Simulation summary

compound & space group & functional & V/N [A^3/atom] \\
\hline
ordered In1.5Al0.5O3 & R-3, #148 & DFT (r2SCAN) & 11.8 \\
Co1 Cu1 Ta10 & C2/m, #12 & MACE-MPA-0 (machine-learned potential) & 17.0 \\